HSE06, on the structure from r2SCAN predicts that orthorhombic MoK<sub>3</sub>O<sub>4</sub> [Pmn2<sub>1</sub>] has an electronic permittivity of 2.55. rev-vdW-DF2 predicts that NOF [P212121] has a calculated band gap of 3.06 eV. Eliashberg theory (on r2SCAN's linear response, with PBEsol's spin-orbit correction) predicts that C14 Be<sub>2</sub>W has a Sommerfeld coefficient γ in r2SCAN, with any correction for spin-orbit coupling of 4.21 mJ/(mol K²), a superconducting temperature by anisotropic Eliashberg theory in r2SCAN, with any correction for spin-orbit coupling of 2.2 K, an electron-phonon coupling λ in r2SCAN, with any correction for spin-orbit coupling of 0.49, a superconducting temperature by isotropic Eliashberg theory in r2SCAN, with any correction for spin-orbit coupling of 2.2 K, a spread of the superconducting gap over the Fermi surface in r2SCAN, with any correction for spin-orbit coupling of 29 % and a London penetration depth without defects in r2SCAN, with any correction for spin-orbit coupling of 87 nm. r2SCAN predicts that monoclinic UBa<sub>2</sub>N<sub>3</sub> [C2/c] has a density of 8.15 g/cm³, an energy above competing phases of 36 meV/atom, a cohesive energy of 5.16 eV/atom and a states at Fermi level of 0.28 per eV per atom. r2SCAN+rVV10 gives the tetragonal TiHfN<sub>2</sub> (001) surface [P4/mmm] a surface energy of 1.93 J/m². r2SCAN with the coupling to phonons predicts that monoclinic RbCs<sub>6</sub>S [C2/c] has a Sommerfeld coefficient γ in r2SCAN of 16.30 mJ/(mol K²). r2SCAN gives orthorhombic CdCu<sub>2</sub>SiTe<sub>2</sub>S<sub>2</sub> [Fmm2] a net moment of 0.00 μB per atom. r2SCAN predicts that the tetragonal Ni<sub>5</sub>CaSi<sub>2</sub> (101) surface [I4/mmm] (spin-unpolarized) has a work function of 4.13 eV. r2SCAN+D4 predicts that monoclinic titanium tritelluride (TiTe<sub>3</sub>) [P2<sub>1</sub>/m] has a density of 6.50 g/cm³, an energy above competing phases of 45 meV/atom and a states at Fermi level of 0.34 per eV per atom. Boltzmann equation in r2SCAN predicts that tetragonal AlGaP<sub>2</sub> [P-4m2] has a share of the lattice thermal conductivity that is tunnelling between modes at 300 K by the Boltzmann equation in r2SCAN of 0.10 %, a ratio of the best direction's lattice thermal conductivity to the worst's at 300 K by the Boltzmann equation in r2SCAN of 1.32, a lattice thermal conductivity in its worst direction at 300 K by the Boltzmann equation in r2SCAN of 43.28 W/(m K), a mean width of the phonons, as a share of their frequency, at 300 K by the Boltzmann equation in r2SCAN of 0.44 % and a mean lattice thermal conductivity in r2SCAN at 300 K of 52.6 W/(m K). r2SCAN+rVV10 predicts that monoclinic TaNaSiO<sub>5</sub> [C2/c] has a net moment of 0.00 μB per atom. HSE06 gives monoclinic CuYTe<sub>2</sub> [P2/m] a birefringence at 248 nm on HSE06's bands of 0.321 and a refractive index at 248 nm on HSE06's bands of 2.43. r2SCAN gives Pb3NiHo5 [P6_3/mcm] a ratio of the second-greatest to the greatest of the three principal plasma energies of 0.58, a share of sunlight that a flat surface absorbs of 48 %, a transmittance of daylight through a film 10 nm thick of 29 %, a plasmonic quality −ε1/ε2 at 300 nm of 0.00, a reflectance at 300 nm of 43 % and a contrast of the reflectance between polarisations at 300 nm of 1 points. r2SCAN gives trigonal BiY<sub>3</sub>Se<sub>2</sub> [P-3m1] a density of 6.67 g/cm³, an energy above competing phases of 25 meV/atom, a cohesive energy of 4.97 eV/atom and a states at Fermi level of 0.40 per eV per atom. revTPSS gives orthorhombic CoTa<sub>4</sub>C<sub>2</sub> [Cmcm] an energy of formation of -0.56 eV per atom. r2SCAN+rVV10 predicts that tetragonal Pt<sub>3</sub>Hf<sub>2</sub> [I4/mmm] has a width of the hyperbolic range of photon energy of 0.00 eV, a chroma C* of 7, a lightness L* of 66, a redness a* of -5, a yellowness b* of -5 and a least plasma energy over polarisations of 4.12 eV. r2SCAN's bands fitted to HSE06's (with spin-orbit coupling) predicts that orthorhombic CuRbO<sub>2</sub> [Cmcm] has a band gap of the bands used, in HSE06 with spin-orbit coupling of 3.00 eV. r2SCAN predicts that the (0001) surface of Tl2Se [P-3m1] has a surface energy of 0.09 J/m². r2SCAN gives cubic AuPt<sub>3</sub> [Pm-3m] a volume of 15.8 Å³ per atom. strained cells' levels (r2SCAN, without spin-orbit coupling) predicts that Ca2AsBr [R-3m] has a holes' deformation potential of 2.1 eV. r2SCAN predicts that the (021) surface of FeCo2B [Pnma] has a surface energy of 2.74 J/m². HSE06 gives Y3GaO6 [Cmc21] a complexity factor of the electrons in HSE06 of 1, an electron mass in HSE06, in the lightest direction of 0.46 mₑ, an electron mass in HSE06, in the heaviest direction of 0.49 mₑ, a least vertical distance from the electrons' band to the next, near its edge, in HSE06 of 0.93 eV, an assured complexity factor of the electrons in HSE06 of 1 and an assured density-of-states mass of the electrons in HSE06 of 0.47 mₑ. r2SCAN gives the orthorhombic Ni<sub>2</sub>Tc (110) surface [Immm] (spin-unpolarized) a surface energy of 2.37 J/m². r2SCAN gives monoclinic Fe<sub>4</sub>GeAs<sub>3</sub> [Pm] a net moment of 0.00 μB per atom. r2SCAN predicts that cubic Ni<sub>2</sub>Ti [Fd-3m] has a shear modulus of 100 GPa and a Young's modulus of 256 GPa. r2SCAN gives GdFe4B [P6/mmm] a net moment of 0.23 μB per atom. G0W0 from r2SCAN (with r2SCAN's spin-orbit coupling added) predicts that Sc2Sn2O7 [P21/c] has a calculated least direct gap by G0W0 with spin-orbit coupling of 4.80 eV and a calculated excess of the least direct gap over the band gap by G0W0 with spin-orbit coupling of 0.00 eV. r2SCAN gives tetragonal Ta<sub>2</sub>La<sub>3</sub>N<sub>6</sub> [I4/mmm] a plasma energy in r2SCAN of 2.83 eV, a resistivity at 300 K of a square wire 8 nm wide in r2SCAN of 49.6 μΩ cm, a phonon-limited resistivity at 77 K by Ziman's formula in r2SCAN of 5.67 μΩ cm, a Drude lifetime of the electrons at 300 K in r2SCAN of 11.9 fs, a rise of the phonon-limited resistivity with temperature at 300 K in r2SCAN of 0.423 % per K and a ratio of the highest to the lowest resistivity by direction of 111.27. r2SCAN gives hexagonal CdNb<sub>2</sub>C [P6<sub>3</sub>/mmc] a density of 8.16 g/cm³, an energy above competing phases of 39 meV/atom, a cohesive energy of 5.79 eV/atom and a states at Fermi level of 0.37 per eV per atom. r2SCAN+rVV10, averaged at 300 K gives monoclinic Sn<sub>5</sub>O<sub>6</sub> [P2<sub>1</sub>/c] a mean hole mass of 0.81 mₑ. r2SCAN predicts that monoclinic Co<sub>2</sub>Zr<sub>6</sub>N [C2/m] (remark: the magnetic order is undecided) has a net moment of 0.17 μB per atom. r2SCAN+rVV10 gives Pt3Te8 [R-3] an energy of formation of -0.27 eV per atom.